AuCuAl2 in P21/m, (100) surface, 6.2 Å film | DFT (LDA) | calculated energy gap 0.0 eV
(11$\bar{2}$0) Cd$_2$Zn$_3$S$_5$ surface in R3m, slab thickness = 7.8 Å | PBE+D3(BJ) (remark: doubtful: it includes the strain energy of another functional's geometry) | E$_{surf}$ 0.5 J m⁻²
(0001) ilmenite NiTiO$_3$ surface, slab thickness = 9.0 Å | DFT-PBEsol | VBM depth below vacuum 7.0 eV
ZrTi$_3$S$_7$O in Cm | SevenNet-0+D3(BJ) (machine-learned potential) (remark: doubtful: the cell and its end members may not have kept one structure) | mixing enthalpy with respect to Cm ZrTi$_3$O$_8$ and Cm ZrTi$_3$S$_8$ 44.05 meV per atom
Na$_3$Ba$_3$Bi$_2$P in P$\bar{6}$ | DFT-PBEsol | longitudinal sound velocity v$_l$ (polycrystalline) 3.232 km s⁻¹ | v$_t$ (polycrystal) 1.925 km s⁻¹ | Debye characteristic temperature from elastic data 198.3 K
(001) pyrite-type FeSe$_2$ surface, slab thickness = 5.7 Å | PET-OMat-S (machine-learned potential) | E$_{surf}$ 0.8 J m⁻²
Hf$_3$Sn$_3$N$_8$ in R$\bar{3}$m, neutral missing N atom (next to 3 Hf and 1 Sn), supercell of 28 atoms | DFT-PBEsol | average outward relaxation of the first-neighbor shell around the defect 0.005 Å | largest atomic shift in the host crystal 0.184 Å
CuSbS2 in Pmn21 | DFT-PBE | average DOS within approximately ±0.2 eV of the Fermi level 0.101 states/eV per atom
BaSnGe2 in Cmcm, (001) surface, 10.4 Å film | WC (remark: doubtful: it includes the strain energy of another functional's geometry) | E$_{surf}$ 0.4 J m⁻²
In3Ga3Sb2As4 in Cm | PBE0 (remark: doubtful: it includes the strain energy of another functional's geometry) | mixing enthalpy with respect to R3m InGaSb$_2$ and R3m InGaAs$_2$ 14.58 meV per atom
(100) LaMnRuSi$_2$ surface in I$\bar{4}$m2, slab thickness = 6.1 Å | WC (remark: doubtful: it includes the strain energy of another functional's geometry) | E$_{surf}$ 2.1 J m⁻²
(001) B1 NaH surface, slab thickness = 21.5 Å | WC | conduction band minimum below the vacuum level 0.9 eV
ZrSiN$_2$O in Cc | DFT-PBE | calculated minimum direct energy gap 3.342 eV
LiSbSe2 in P4/nmm | PBE+D3 | mean atomic volume 24 A^3/atom
InGa5N6 in P3m1, neutral N vacancy (site 5 of 6), 36-atom cell | DFT-PBE | calculated largest eigenvalue gap in the neighborhood of the Fermi level 0.793 eV | calculated E$_{gap}$ (HOMO-LUMO) 0.000 eV
(100) LaCuSb$_2$ surface in P4/nmm, slab thickness = 4.4 Å | DFT-PBE (remark: doubtful) | average DOS within approximately ±0.2 eV of the Fermi level 0.447 states/eV per atom
(111) Cs$_2$GeCl$_6$ surface in Fm$\bar{3}$m, slab thickness = 11.4 Å | DFT (LDA) | VBM depth below vacuum 6.7 eV
(110) AlScGaN$_3$ surface in I4mm, slab thickness = 8.6 Å | DFT-PBEsol | VBM depth below vacuum 4.2 eV
(111) antifluorite Mg$_2$Pb surface, slab thickness = 8.0 Å | DFT-PBE | conduction band minimum below the vacuum level 3.4 eV
(0001) dhcp La surface in P6$_3$/mmc, slab thickness = 15.2 Å | revPBE (remark: doubtful: it includes the strain energy of another functional's geometry) | E$_{surf}$ 0.6 J m⁻²
(010) Ge$_2$STe surface in Cm, slab thickness = 8.1 Å | DFT-r2SCAN (remark: doubtful: it includes the strain energy of another functional's geometry) | E$_{surf}$ 0.2 J m⁻²
Ti2N2ClBr in Pmm2, S substituting for Br, 1 in 4 | DFT-r2SCAN (remark: doubtful: it includes the strain energy of another functional's geometry) | substitutional energy 2.3 eV
Cs2PdPt2Se4 in Fmmm, (110) surface, 5.7 Å film | DFT-PBEsol (remark: doubtful: the cells may differ in a second way, such as a distortion that only some of them made, so their differences needn't come from the stated change) | calculated minimum direct energy gap 0.349 eV
GaBAl$_2$As$_2$Sb$_2$ in Cm | DFT (LDA) | mean atomic volume 23 A^3/atom
(11$\bar{2}$0) GaInAsBi surface in R3m, slab thickness = 8.9 Å | DFT-PBEsol (remark: doubtful: it includes the strain energy of another functional's geometry) | E$_{surf}$ 0.5 J m⁻²
Ta$_2$W$_2$GeSi$_7$ in Cm, substitutional As impurity at the Si site (site 5 of 7), dopant: As, 3.57% | DFT-r2SCAN | average DOS within approximately ±0.4 eV of the Fermi level 0.221 states/eV per atom
(100) NbWO$_4$ surface in Cmmm, slab thickness = 10.6 Å | DFT-PBE | E$_{surf}$ 1.4 J m⁻²
NbSSe in P6$_3$mc, 2D sheet, 2 layers thick | PBE+D3(BJ) | average DOS within approximately ±0.2 eV of the Fermi level 0.902 states/eV per atom
NiSi, (001) film, about 11 Å thick, with Ge for the outermost Si | DFT-PBEsol | average DOS within approximately ±0.2 eV of the Fermi level 0.402 states/eV per atom
WMoSeTe$_3$ in P3m1, substitutional Br impurity at the Te site (site 3 of 3), 1 in every 12 substituted | rev-vdW-DF2 | calculated E$_{gap}$ (HOMO-LUMO) 0.000 eV
Li2HfF6 in P-31m | DFT-PBEsol | calculated minimum direct energy gap 7.744 eV
ScNbSi$_4$ in I4/mmm, neutral missing Nb atom, supercell of 24 atoms | DFT-PBEsol | average DOS within approximately ±0.4 eV of the Fermi level 0.481 states/eV per atom